Computed values

Compound & System & Theory & Remark & σ$_{surf}$ along the 5.26 Å cell vector (tension-positive convention) [N/m] & Transverse surface stress (90° to the 5.26 Å cell axis, tensile > 0) [N/m] & Shear surface stress abs(f$_{12}$) (axis 1 along the 5.26 Å lattice vector) [N/m] \\
\hline
a free-standing (100) film of 6 cation layers cut from non-polar orthorhombic (Pbcn) ZrO2 & indexed on a 5.0 × 5.6 × 5.2 Å cell, at +1.5% biaxial strain, bare & r²SCAN+rVV10 & not checked against measurements; the Pbcn crystal isn't quite a minimum & -3.61 & -0.56 & 0.00 \\